Simulation summary

## Ce2Ni2Sn7As9 (P-3m1)
r²SCAN results
remark: the magnetic order is undecided
net magnetization: 0.1 μB/atom

## gold(I) chloride (AuCl) (No. 141)
r2SCAN+rVV10 results
net magnetization: 0.0 μB/atom

## Cs2YbCl4 (I4/mmm)
r2SCAN+rVV10 results
net magnetization: 0.0 μB/atom

## C15 ZrV₂
PBEsol results
net magnetization: 0.0 μB/atom

## RbAlGe₂O₆ (No. 12)
r2SCAN+rVV10 results
net magnetization: 0.0 μB/atom

## Cu₂MgS₂ (No. 164)
r²SCAN results
net magnetization: 0.0 μB/atom

## rubidium hexafluoroantimonate (RbSbF₆) (No. 1)
PBE results
net magnetization: 0.0 μB/atom

## Cu₇O₈ (No. 69)
r²SCAN results
remark: the magnetic order is undecided
net magnetization: 0.1 μB/atom